{"formula": "cubic Au1 Zn2 Zr1", "sg": "Fm-3m, No. 225", "xc": "DFT (PBEsol)", "remark": "without LO-TO splitting", "top zone-centre optical mode [1/cm]": 215}
{"formula": "tetragonal Cr1 Ni1 P2 Sr1", "sg": "I-4m2, No. 119", "xc": "r2SCAN meta-GGA", "remark": "without LO-TO splitting", "top zone-centre optical mode [1/cm]": 420}
{"formula": "monoclinic Al1 Ga4 In1 Sb6", "sg": "Cm, No. 8", "xc": "PET-MAD-S 1.6 (machine-learned potential)", "remark": "without LO-TO splitting", "top zone-centre optical mode [1/cm]": 304}
{"formula": "trigonal C1 N2 Nb2 Zr1", "sg": "P-3m1, No. 164", "xc": "DFT (PBEsol)", "remark": "without LO-TO splitting", "top zone-centre optical mode [1/cm]": 642}
{"formula": "SnHgSe2", "sg": "R3m", "xc": "SevenNet-l3i5+D3(BJ) (machine-learned potential)", "remark": "without LO-TO splitting", "top zone-centre optical mode [1/cm]": 187}
{"formula": "trigonal Au1 Bi1 Pd1 Sn1", "sg": "P3m1, No. 156", "xc": "DFT (PBEsol)", "remark": "without LO-TO splitting", "top zone-centre optical mode [1/cm]": 178}
{"formula": "CaMgNi2In4", "sg": "Amm2", "xc": "PET-OMat-S (machine-learned potential)", "remark": "without LO-TO splitting", "top zone-centre optical mode [1/cm]": 199}
{"formula": "tetragonal Hf1 Pt7", "sg": "I4/mmm, No. 139", "xc": "PET-OMat-S (machine-learned potential)", "remark": "without LO-TO splitting", "top zone-centre optical mode [1/cm]": 172}
{"formula": "orthorhombic F5 K1 Zr1", "sg": "Immm, No. 71", "xc": "SevenNet-l3i5+D3(BJ) (machine-learned potential)", "remark": "without LO-TO splitting", "top zone-centre optical mode [1/cm]": 588}
{"formula": "monoclinic Ni2 Sc2 Zr3", "sg": "C2/m, No. 12", "xc": "PET-OMat-S (machine-learned potential)", "remark": "without LO-TO splitting", "top zone-centre optical mode [1/cm]": 200}
{"formula": "orthorhombic Ga2 Mg3 Rh1", "sg": "Immm, No. 71", "xc": "PET-MAD-S 1.6 (machine-learned potential)", "remark": "doubtful: it relaxed to a cell whose proportions differ from the given one's by over 8%; without LO-TO splitting", "top zone-centre optical mode [1/cm]": 301}
{"formula": "rhombohedral Lu1 O3 Y1", "sg": "R-3, No. 148", "xc": "DFT (PBEsol)", "remark": "without LO-TO splitting", "top zone-centre optical mode [1/cm]": 590}
{"formula": "orthorhombic Ca1 O2 Zn1", "sg": "Pnma, No. 62", "xc": "rigid-ion Morse (force field)", "remark": "without LO-TO splitting", "top zone-centre optical mode [1/cm]": 724}
{"formula": "tetragonal Pd2 Sc3 Zn1", "sg": "P4/mmm, No. 123", "xc": "PET-MAD-S 1.6 (machine-learned potential)", "remark": "without LO-TO splitting", "top zone-centre optical mode [1/cm]": 239}
{"formula": "rhombohedral Al1 Co1 Ti2", "sg": "R3m, No. 160", "xc": "r2SCAN meta-GGA", "remark": "doubtful; without LO-TO splitting", "top zone-centre optical mode [1/cm]": 308}
{"formula": "TiTaW4", "sg": "Cmmm", "xc": "PET-OMAD-S (machine-learned potential)", "remark": "without LO-TO splitting", "top zone-centre optical mode [1/cm]": 249}
{"formula": "Co3Al2Si", "sg": "P4/mmm", "xc": "DFT (PBEsol)", "remark": "without LO-TO splitting", "top zone-centre optical mode [1/cm]": 398}
{"formula": "orthorhombic As2 Sr3", "sg": "Immm, No. 71", "xc": "PET-OMAD-S (machine-learned potential)", "remark": "without LO-TO splitting", "top zone-centre optical mode [1/cm]": 154}
{"formula": "cubic Mg1 Sn1 Sr2", "sg": "Fm-3m, No. 225", "xc": "DFT (PBEsol)", "remark": "without LO-TO splitting", "top zone-centre optical mode [1/cm]": 169}
{"formula": "rhombohedral Au6 Cu7", "sg": "R-3m, No. 166", "xc": "DFT (PBEsol)", "remark": "without LO-TO splitting", "top zone-centre optical mode [1/cm]": 294}
{"formula": "La2Pd2SiAs", "sg": "P-6m2", "xc": "DFT (PBEsol)", "remark": "without LO-TO splitting", "top zone-centre optical mode [1/cm]": 292}
{"formula": "monoclinic Mg3 Pb4 Se7", "sg": "C2/m, No. 12", "xc": "DFT (PBEsol)", "remark": "without LO-TO splitting", "top zone-centre optical mode [1/cm]": 255}
{"formula": "monoclinic Ta10 W1", "sg": "C2/m, No. 12", "xc": "PET-OMat-S (machine-learned potential)", "remark": "without LO-TO splitting", "top zone-centre optical mode [1/cm]": 155}
{"formula": "NiV2F12", "sg": "P-1", "xc": "rVV10", "remark": "without LO-TO splitting", "top zone-centre optical mode [1/cm]": 745}